Simulation summary

Compound; Space group; Case; Functional; Remark; Result
the gas-phase reaction AlCl2(NHEt) → AlCl2(NH2) + C2H4; -; -; transition-state theory on ωB97M-V//PBE0-D3(BJ); not checked against measurements; "log10 of the high-pressure-limit rate constant in s⁻¹ at 200 °C -22.3; log10 of the high-pressure-limit rate constant in s⁻¹ at 300 °C -16.0; log10 of the high-pressure-limit rate constant in s⁻¹ at 400 °C -11.6"
Mn_S in free-standing monolayer 2H-WS2; -; -; HSE06; -; "lowest-energy charge state for a mid-gap Fermi level 0.00 e; most positive stable charge state 1 e; lower limit of the stable charge-state range -1 e"
aqueous-phase reaction of HF2⁻ with SiF3-SiH3 (Si cluster model) that breaks the Si-Si bond; -; 3 extra explicit H2O, [etchant] = 1 M, associative pathway; r2SCAN-D4/SMD//B3LYP-D4; "this method missed its lab check; in ωB97M-V/SMD it lies below a neighboring minimum, so is no barrier from that side"; ΔG_TS1 relative to the sum of the isolated reactants (Si–F bond making, T = 25 °C) 15.4 kJ/mol
interstitial Ag in a-Si:H with 10 at.% H; -; q = 0, average of the lowest-energy sites of the cells; HSE06 on r2SCAN geometries; "not checked against measurements; a learned potential made the glass; charge or spin leaves the guest in some cells; the glass settled further in some cells"; solution energy relative to an isolated Ag atom -1.82 eV
gallium nitride (GaN); P6_3mc; wurtzite, (11-22)[11-2-3] shear, all other stress components relaxed; RPBE; the same calculation in r2SCAN missed its lab check; ideal shear strength τ_max (first peak of true stress vs. strain) 20.1 GPa
isolated neutral Cd–Cd diatomic system; -; lowest state found, referenced to the free atoms; scalar-relativistic MP2; not checked against measurements; "two-body interaction energy at 1.8 Å separation 9.485 eV; two-body interaction energy at 2 Å separation 4.178 eV; two-body interaction energy at 2.2 Å separation 1.825 eV; two-body interaction energy at 2.4 Å separation 0.767 eV; two-body interaction energy at 2.6 Å separation 0.287 eV; two-body interaction energy at 2.8 Å separation 0.069 eV"
gaseous BF3(py); -; name: trifluoro(pyridine)boron; PBE0-D3(BJ)//ωB97X-D3(BJ); not checked against measurements; "first vertical ionization energy 10.84 eV; adiabatic ionization energy (cation is a weakly bound complex of fragments) 9.84 eV; vertical electron affinity EA_v 0.58 eV; adiabatic electron affinity 1.00 eV; first VDE of the corresponding monoanion 1.27 eV"
amorphous Al2O3 surface with an OH density of 7.2 nm⁻²; -; "reaction [CHO2]* + MoO2Cl2 → Cl* + [CHO2]MoO2Cl* at a full inhibitor layer of HCOOH (bound by HCOOH + OH* → CHO2* + H2O; 4.5 per nm²), supercell area of 1.11 nm²"; ωB97M-V//r2SCAN+rVV10; "not checked against measurements; one patch of a glass that a learned potential made; other bonds change too; the slab has a lower form"; final-state energy with products adsorbed, relative to reactants at infinite separation -0.72 eV
anatase titanium dioxide; I4_1/amd; Si hopping between interstitial positions, path: the lowest for long-range travel, charge +4; PBEsol; not checked against measurements; "lowest principal value of the migration dipole tensor, P_saddle − ⟨P_ground⟩ with the ground state averaged over its orientations (positive when it dilates the lattice) -3.3 eV; middle principal value of the elastic dipole difference between the transition state and the orientational average of the ground state, positive for expansion -2.5 eV; highest principal value of the activation elastic dipole tensor (saddle point minus orientation-averaged ground state, positive for expansion) 1.1 eV"
gas-phase dissociative ionization e⁻ + GaMeI2 → GaI2 + CH3⁺ + 2 e⁻; -; -; ωB97M-V//ωB97X-D3(BJ); not checked against measurements; minimum energy thermochemically required for the reaction at 0 K 12.71 eV
the reaction AlH(N(CH3)3)* → AlH* + N(CH3)3* on Al-terminated Al3Ti(110); -; -; harmonic transition-state theory on r2SCAN+rVV10//rev-vdW-DF2; the same calculation in rev-vdW-DF2 missed its lab check on barriers; "lg(k_fwd/s⁻¹) at 200 °C 6.7; lg(k_fwd/s⁻¹) at 300 °C 7.9; lg(k_fwd/s⁻¹) at 400 °C 8.8; log10 of the site-normalized backward rate constant in s⁻¹ at unit coverages, 300 °C 7.4"
LaF3(0001); -; ligand transfer F* + Al(CH3)3 → CH3* + AlF(CH3)2, which hands CH3 to a top La atom (originally bonded to 9 F), cell area 1.33 nm²; HSE06-D3(BJ)//r2SCAN+rVV10; "r2SCAN+rVV10 missed its lab check on barriers; a higher saddle may lie on the way; a lower path may exist"; "energy barrier from the adsorbed state 1.64 eV; transition-state energy relative to the separated reactants 0.04 eV; reverse activation barrier relative to the adsorbed products 0.44 eV"